Calculated properties

LAK on r²SCAN geometries gives an O atom (bonded to 2 Ga and 1 Zn; 3.74 Å from the defect) at interstitial H (charge +1; as a hydroxyl; nearest metals Zn at 2.3 Å, Ga at 2.4 Å, Zn at 2.8 Å, In at 3.0 Å and Ga at 3.1 Å) in amorphous InGaZnO4 (remark: such values missed their lab check; a learned potential made the glass; the structure isn't a minimum in HSE06; includes a lasting rearrangement of the glass) a ¹⁷O quadrupolar coupling constant C_Q of 4.32 MHz.